Computed values

[DFT (r2SCAN)] AlCuCo (space group #11), (1 0 0) surface plane, 15.4 Å thick film: density of states N(E) averaged over approximately E_F ± 0.2 eV = 0.465 states/eV per atom, spin polarization near the Fermi level = -35.23 %, maximum local spin moment = 1.790 μB
[DFT (PBEsol)] NiLaO3 (space group #167), (11-20) surface plane, 8.1 Å thick film: density of states N(E) averaged over approximately E_F ± 0.2 eV = 0.445 states/eV per atom, spin polarization near the Fermi level = 17.18 %, maximum local spin moment = 0.528 μB
[hybrid DFT (HSE06)] Al2Zn3Pd2 (space group #12): density of states N(E) averaged over approximately E_F ± 0.2 eV = 0.150 states/eV per atom
[DFT (LDA)] CuBaGe3, (100)-oriented slab, ~9 Å thick, indexed on the ordered crystal's axes, outermost Cu replaced by Au (remark: doubtful): density of states N(E) averaged over approximately E_F ± 0.2 eV = 0.285 states/eV per atom
[DFT (r2SCAN)] YGeBi (space group #63), (0 0 1) surface plane, 10.4 Å thick film: density of states N(E) averaged over approximately E_F ± 0.2 eV = 0.432 states/eV per atom
[HSE03] NbCoGe2 (space group #129): density of states N(E) averaged over approximately E_F ± 0.2 eV = 0.351 states/eV per atom
[hybrid DFT (HSE06)] Sn3AlCa4 (space group #140), (1 0 1) surface plane, 13.3 Å thick film: density of states N(E) averaged over approximately E_F ± 0.2 eV = 0.223 states/eV per atom
[DFT (PBEsol)] Ti8Si (space group I4/mmm), (100) surface, 4.3 Å film: density of states N(E) averaged over approximately E_F ± 0.2 eV = 1.419 states/eV per atom
[DFT (PBEsol)] Ti4SiC2S (space group #187): density of states N(E) averaged over approximately E_F ± 0.2 eV = 0.341 states/eV per atom, G_H = 138.4 GPa, Young's modulus (Voigt–Reuss–Hill average) = 332.2 GPa, c11 = 340.8 GPa, c12 = 91.49 GPa, c13 = 109.7 GPa
[optB88-vdW] WTiN2 (space group #156), (11-20) surface plane, 6.1 Å thick film: density of states N(E) averaged over approximately E_F ± 0.2 eV = 0.530 states/eV per atom
[DFT (r2SCAN)] OsRb2F6 (space group #225), (1 1 1) surface plane, 14.9 Å thick film (remark: doubtful: the run may have ended in a false, metastable or unconverged electronic or spin state): density of states N(E) averaged over approximately E_F ± 0.2 eV = 0.418 states/eV per atom, spin polarization near the Fermi level = -100 %
[rMS-RPBEl] AlYC (space group #63), (1 1 0) surface plane, 13.0 Å thick film: density of states N(E) averaged over approximately E_F ± 0.2 eV = 0.446 states/eV per atom
[vdW-DF2] Zn2NiCo (space group #225): density of states N(E) averaged over approximately E_F ± 0.2 eV = 0.542 states/eV per atom, mean magnitude of the group velocity on the Fermi surface = 3.623 10⁵ m/s
[HISS] Sn2Pd3Sc2 (space group #160), (11-20) surface plane, 9.1 Å thick film: density of states N(E) averaged over approximately E_F ± 0.2 eV = 0.525 states/eV per atom
[DFT (PBEsol)] FeNb2 (space group #140): density of states N(E) averaged over approximately E_F ± 0.2 eV = 1.095 states/eV per atom, G_H = 56.73 GPa, Young's modulus (Voigt–Reuss–Hill average) = 156.3 GPa, c11 = 290.5 GPa, c12 = 192.0 GPa, c13 = 159.7 GPa
[DFT (r2SCAN)] LaRuCoB2 (space group I-4m2), (100) surface, 9.4 Å film: density of states N(E) averaged over approximately E_F ± 0.2 eV = 0.460 states/eV per atom
[GAM] ZnCuPd3 (space group #63), (1 1 0) surface plane, 7.9 Å thick film (remark: doubtful): density of states N(E) averaged over approximately E_F ± 0.2 eV = 0.342 states/eV per atom
[DFT (r2SCAN)] Rh7Co2 (space group P-31m), (10-10) surface, 7.9 Å film (remark: not the ground state): density of states N(E) averaged over approximately E_F ± 0.2 eV = 1.219 states/eV per atom, spin polarization near the Fermi level = -0.89 %, maximum local spin moment = 2.303 μB
[HSEsol] Nb5HfC4 (space group #12), (1 0 0) surface plane, 6.6 Å thick film (remark: doubtful): density of states N(E) averaged over approximately E_F ± 0.2 eV = 0.617 states/eV per atom
[hybrid DFT (HSE06)] AlZn2Y2 (space group #127), (1 0 0) surface plane, 6.9 Å thick film: density of states N(E) averaged over approximately E_F ± 0.2 eV = 0.689 states/eV per atom
[DFT (PBEsol)] RhNb (space group #51), (1 0 0) surface plane, 6.8 Å thick film: density of states N(E) averaged over approximately E_F ± 0.2 eV = 1.182 states/eV per atom
[BEEF-vdW] HfSc5N6 (space group #12), (0 1 0) surface plane, 14.2 Å thick film: density of states N(E) averaged over approximately E_F ± 0.2 eV = 0.189 states/eV per atom
[r2SCAN+D3(BJ)-ATM] Ir3Ba2O8 (space group #12), (1 1 0) surface plane, 16.7 Å thick film: density of states N(E) averaged over approximately E_F ± 0.2 eV = 0.485 states/eV per atom
[HSEsol] Ir3Mg2Sb, (10-10)-oriented slab, ~8 Å thick, indexed on the ordered crystal's axes, outermost Mg replaced by Cd: density of states N(E) averaged over approximately E_F ± 0.2 eV = 0.468 states/eV per atom
[HSE12s] MoW (space group #129), (1 0 0) surface plane, 4.4 Å thick film (remark: doubtful): density of states N(E) averaged over approximately E_F ± 0.2 eV = 0.755 states/eV per atom
[BEEF-vdW] FeCo2Ni (space group P4mm), (110) surface, 3.5 Å film: density of states N(E) averaged over approximately E_F ± 0.2 eV = 1.358 states/eV per atom, spin polarization near the Fermi level = -71.56 %, maximum local spin moment = 2.882 μB
[mBEEF] AlCu2 (space group #63), (0 0 1) surface plane, 4.2 Å thick film: density of states N(E) averaged over approximately E_F ± 0.2 eV = 0.473 states/eV per atom
[DFT (r2SCAN)] PdFe4Hf5 (space group #123) (remark: doubtful): density of states N(E) averaged over approximately E_F ± 0.2 eV = 0.348 states/eV per atom
[DFT (PBEsol)] MgTi5 (space group P-6m2), (11-20) surface, 7.3 Å film: density of states N(E) averaged over approximately E_F ± 0.2 eV = 1.259 states/eV per atom
[EV93] PtNbSi (space group #62), (1 1 0) surface plane, 9.8 Å thick film: density of states N(E) averaged over approximately E_F ± 0.2 eV = 0.707 states/eV per atom
[vdW-DF2] GaAuHf4N2 (space group #187): density of states N(E) averaged over approximately E_F ± 0.2 eV = 0.371 states/eV per atom
[r2SCAN+D3(BJ)-ATM] In3Au6Sb2 (space group #14), (0 1 0) surface plane, 11.3 Å thick film (remark: doubtful): density of states N(E) averaged over approximately E_F ± 0.2 eV = 0.296 states/eV per atom